1. Ga2O3 in the amorphous state, O atom (bonded to 3 Ga; 3.73 Å from the defect) at interstitial H (charge +1; as a hydroxyl; nearest metals Ga at 2.3 Å, Ga at 2.4 Å, Ga at 2.4 Å, Ga at 2.8 Å and Ga at 3.0 Å): LAK on r2SCAN geometries (remark: such values missed their lab check; a learned potential made the glass) quadrupole coupling C_Q of ¹⁷O 3.85 MHz
2. amorphous In-Ga-Zn oxide (In:Ga:Zn = 4:2:3), O atom (bonded to 1 In, 1 Ga and 2 Zn; 3.09 Å from the defect) at interstitial H (charge -1; as a hydroxyl; nearest metals Ga at 2.3 Å, Zn at 2.5 Å, Zn at 2.5 Å, Zn at 2.5 Å and Ga at 2.6 Å): r²SCAN (remark: such values missed their lab check; a learned potential made the glass; it may ionize in a larger cell; metals trap two of the electrons, and in HSE06 such forms are almost never as stable as charge +1) quadrupole coupling C_Q of ¹⁷O 2.08 MHz, field-gradient asymmetry η 0.44
3. low-density amorphous InGaZnO4 (4.75 g/cm³), O atom (bonded to 1 In and 3 Zn; 3.31 Å from the defect) at an O vacancy (charge 0; the missing O was bonded to 3 In; nearest metals In at 1.7 Å, In at 1.9 Å, In at 2.0 Å, Zn at 3.1 Å and Zn at 3.4 Å): HSE06 on r2SCAN geometries (remark: such values missed their lab check; a learned potential made the glass) quadrupole coupling C_Q of ¹⁷O 2.88 MHz
4. amorphous In-Ga-Zn-O (In:Ga:Zn = 10:1:1), O atom (bonded to 3 In and 1 Zn; 3.32 Å from the defect) at interstitial H (charge -1; as a hydroxyl; nearest metals Ga at 2.4 Å, In at 2.8 Å, In at 3.0 Å, In at 3.1 Å and In at 3.1 Å): r²SCAN (remark: such values missed their lab check; a learned potential made the glass; metals trap two of the electrons, and in HSE06 such forms are almost never as stable as charge +1; includes a lasting rearrangement of the glass) quadrupole coupling C_Q of ¹⁷O 2.36 MHz, field-gradient asymmetry η 0.84
5. amorphous In-Ga-Zn-O (In:Ga:Zn = 2:2:1), O atom (bonded to 3 In and 1 Ga; to 2 In and 1 Ga without the defect; 2.92 Å from the defect) at interstitial H (charge -1; as a hydroxyl; nearest metals In at 2.6 Å, In at 2.6 Å, In at 2.7 Å, Ga at 2.8 Å and In at 2.8 Å): r²SCAN (remark: such values missed their lab check; a learned potential made the glass; it may ionize in a larger cell; metals trap two of the electrons, and in HSE06 such forms are almost never as stable as charge +1) quadrupole coupling C_Q of ¹⁷O -2.94 MHz, field-gradient asymmetry η 0.41
6. amorphous In-Ga-Zn-O (In:Ga:Zn = 2:1:1), O atom (bonded to 4 In; 3.24 Å from the defect) at interstitial H (charge -1; as a hydroxyl; nearest metals In at 2.5 Å, In at 2.7 Å, Zn at 2.8 Å, Zn at 2.8 Å and In at 2.9 Å): HSE06 on r2SCAN geometries (remark: such values missed their lab check; a learned potential made the glass; the structure isn't a minimum in HSE06; metals trap two of the electrons, and in HSE06 such forms are almost never as stable as charge +1; includes a lasting rearrangement of the glass) quadrupole coupling C_Q of ¹⁷O -1.18 MHz
7. amorphous In-Ga-Zn-O (In:Ga:Zn = 1:3:6), O atom (bonded to 4 Zn; 3.80 Å from the defect) at interstitial H (charge +1; as a hydroxyl; nearest metals Zn at 2.4 Å, Zn at 2.5 Å, Zn at 2.5 Å, Zn at 2.6 Å and Ga at 2.8 Å): HSE06 on r2SCAN geometries (remark: such values missed their lab check; a learned potential made the glass) quadrupole coupling C_Q of ¹⁷O 3.33 MHz
8. amorphous In-Ga-Zn oxide (In:Ga:Zn = 1:3:2), O atom (bonded to 1 Ga and 3 Zn; to 1 Ga and 2 Zn without the defect; 2.69 Å from the defect) at an O vacancy (charge 0; the missing O was bonded to 1 In, 1 Ga and 1 Zn; nearest metals Zn at 1.5 Å, Ga at 1.6 Å, In at 2.5 Å, Ga at 3.1 Å and Ga at 3.1 Å): LAK on r2SCAN geometries (remark: such values missed their lab check; a learned potential made the glass) quadrupole coupling C_Q of ¹⁷O 3.24 MHz
9. a-GaZnO (Ga:Zn = 5:1), O atom (bonded to 2 Ga and 1 Zn at 1.81 to 2.07 Å), quenched structure 2, no defects: r²SCAN (remark: such values missed their lab check; a learned potential made the glass) quadrupole coupling C_Q of ¹⁷O -4.27 MHz, field-gradient asymmetry η 0.80
10. a-InGaO (In:Ga = 1:1), O atom (bonded to 2 In and 1 Ga; 3.95 Å from the defect) at an O vacancy holding one H (charge -1; as H on metal; the missing O was bonded to 1 In and 2 Ga; nearest metals Ga at 1.9 Å, Ga at 2.0 Å, In at 2.2 Å, In at 3.1 Å and Ga at 3.2 Å): r²SCAN (remark: such values missed their lab check; a learned potential made the glass; it may ionize in a larger cell; metals trap two of the electrons, and in HSE06 such forms are almost never as stable as charge +1) quadrupole coupling C_Q of ¹⁷O 5.04 MHz, field-gradient asymmetry η 0.51
11. amorphous In-Ga oxide (In:Ga = 1:5), O atom (bonded to 3 Ga at 1.86 to 1.91 Å), defect-free, quenched sample 1: r2SCAN with semicore states (remark: such values missed their lab check; a learned potential made the glass) quadrupole coupling C_Q of ¹⁷O 4.55 MHz
12. amorphous In-Ga-Zn oxide (In:Ga:Zn = 1:2:1), O atom (bonded to 2 In, 1 Ga and 1 Zn; 3.50 Å from the defect) at an O vacancy holding one H (charge +1; as H on metal; the missing O was bonded to 2 In and 1 Ga; nearest metals In at 2.0 Å, In at 2.1 Å, Ga at 3.0 Å, In at 3.3 Å and Zn at 3.3 Å): LAK on r2SCAN geometries (remark: such values missed their lab check; a learned potential made the glass) quadrupole coupling C_Q of ¹⁷O -1.97 MHz
13. amorphous In-Ga-Zn-O (In:Ga:Zn = 1:1:2), O atom (bonded to 1 Ga and 2 Zn; 3.43 Å from the defect) at an O vacancy (charge 0; the missing O was bonded to 2 In and 2 Zn; nearest metals Zn at 1.7 Å, In at 1.8 Å, In at 2.5 Å, Zn at 2.6 Å and Zn at 3.5 Å): r²SCAN (remark: such values missed their lab check; a learned potential made the glass) quadrupole coupling C_Q of ¹⁷O 4.92 MHz, field-gradient asymmetry η 0.55
14. a-InZnO (In:Zn = 1:1), O atom (bonded to 2 In and 1 Zn; 3.35 Å from the defect) at interstitial H (charge -1; as H on metal; nearest metals Zn at 1.7 Å, In at 1.8 Å, In at 3.1 Å, Zn at 3.1 Å and In at 3.3 Å): LAK on r2SCAN geometries (remark: such values missed their lab check; a learned potential made the glass; usually not the lowest form at this charge; includes a lasting rearrangement of the glass) quadrupole coupling C_Q of ¹⁷O 4.50 MHz
15. amorphous In-Ga-Zn-O (In:Ga:Zn = 1:1:4), O atom (bonded to 4 Zn; 3.93 Å from the defect) at an O vacancy holding two H (charge +2; as one H on metal and a hydroxyl; the missing O was bonded to 1 In and 3 Zn; nearest metals Zn at 1.9 Å, Zn at 2.0 Å, Zn at 2.4 Å, In at 2.6 Å and Ga at 3.1 Å): LAK on r2SCAN geometries (remark: such values missed their lab check; a learned potential made the glass) quadrupole coupling C_Q of ¹⁷O 2.59 MHz
16. a-GaZnO (Ga:Zn = 1:2), O atom (bonded to 1 Ga and 2 Zn; 3.09 Å from the defect) at an O vacancy (charge 0; the missing O was bonded to 1 Ga and 2 Zn; nearest metals Zn at 1.4 Å, Ga at 1.5 Å, Zn at 2.2 Å, Ga at 3.2 Å and Ga at 3.5 Å): r²SCAN (remark: such values missed their lab check; a learned potential made the glass) quadrupole coupling C_Q of ¹⁷O -3.01 MHz, field-gradient asymmetry η 0.85